DFT results

We ran PBE on CdMnAsCl (R3m) (+2% (10-10) biaxial strain) (remark: not the ground state) and found that its net magnetic moment μ is 1.15 μ_B/atom.